Simulation summary

We ran HSE06 hybrid DFT on Ir<sub>2</sub>RhPt (space group Pmm2) (remark: doubtful: it includes the strain energy of another functional's geometry) and found that its enthalpy of formation is 0.01 eV per atom.
When Li<sub>2</sub>RuGa<sub>3</sub> (space group R-3m) is calculated with r2SCAN meta-GGA, the average volume per atom is 16.1 Å³ per atom.
We ran GGA-PBEsol on RbLuS2 (space group P63/mmc) and found that its lowest zone-centre optic mode frequency (negative when imaginary) is 37.76 1/cm, its mean clamped-ion dielectric constant is 5.177, its polarization-averaged long-wavelength refractive index is 2.275 and its birefringence (n<sub>e</sub> − n<sub>o</sub>) is -0.242.
When Cd<sub>2</sub>MgSeTe<sub>2</sub> (space group C2) is calculated with r2SCAN meta-GGA, the electron band mass is 0.10 m_e.
When Co<sub>2</sub>PdPtNi<sub>8</sub> (space group C2/m) is calculated with PET-OMat-S (machine-learned potential), the enthalpy of formation is 0.00 eV per atom.
When ordered TaAs<sub>0.5</sub>P<sub>1.5</sub> (space group P1) is calculated with r2SCAN meta-GGA, the transverse elastic wave velocity in the polycrystal is 3.629 km/s and the θ<sub>D</sub>^el is 469.1 K.
When K<sub>3</sub>Ga<sub>3</sub>SeS<sub>2</sub>Te<sub>3</sub> (space group P1) is calculated with rVV10, the lowest zone-centre optic mode frequency (negative when imaginary) is 57.95 1/cm.
We ran RPA@r²SCAN on Sc<sub>4</sub>P<sub>3</sub>N (space group Pm-3m) (remark: doubtful: the cell and its end members may not have kept one structure) and found that its energy relative to the composition-weighted average of ScN and ScP in their Fm-3m forms is 285.4 meV per atom.
When NiTe (space group Cmcm) is calculated with r2SCAN meta-GGA, the DOS within ~0.2 eV of E<sub>F</sub> is 0.528 states/eV per atom, the avg. Fermi velocity v<sub>F</sub> is 4.644 10⁵ m/s, the free-carrier plasma energy averaged over all directions is 4.457 eV and the directionally averaged resistivity–mean free path product is 14.24 10⁻¹⁶ Ω m².
When NaLa<sub>2</sub>TaS<sub>6</sub> (space group R3) is calculated with MACE-MPA-0+D3(BJ) (machine-learned potential), the bulk elastic modulus is 42 GPa.
When SbAsTe<sub>3</sub> (space group Cm) is calculated with r²SCAN+D3(BJ), the enthalpy of formation is -0.05 eV per atom.
When MgHg<sub>2</sub>ZnSe<sub>4</sub> (space group R3m) is calculated with r²SCAN+SOC, the calculated E<sub>g</sub>^dir is 0.365 eV.
When Nb<sub>2</sub>CuGe (space group P4/mmm) is calculated with N12 (remark: without LO-TO splitting), the highest-frequency Γ mode without LO–TO splitting is 277 1/cm.
When KH<sub>4</sub>WNS<sub>4</sub> (space group I-4) is calculated with PET-MAD-S 1.6+D3(BJ) (machine-learned potential), the shear modulus (VRH average) is 4.65 GPa, the Hill-averaged Young's modulus is 12.52 GPa, the single-crystal elastic constant C11 is 18.21 GPa, the single-crystal elastic constant C12 is 12.30 GPa, the single-crystal elastic constant C13 is 6.98 GPa and the single-crystal elastic constant C33 is 35.35 GPa.
When FrNa<sub>2</sub>AsO<sub>4</sub> (space group I-42m) is calculated with DFT-LDA, the enthalpy of formation is -1.91 eV per atom.
When Zr3ScCd4 (space group I4mm) is calculated with HSE06 hybrid DFT, the DOS within ~0.2 eV of E<sub>F</sub> is 0.401 states/eV per atom, the shear modulus (VRH average) is 43.07 GPa, the Hill-averaged Young's modulus is 109.4 GPa, the single-crystal elastic constant C11 is 114.5 GPa, the single-crystal elastic constant C12 is 52.28 GPa and the single-crystal elastic constant C13 is 68.55 GPa.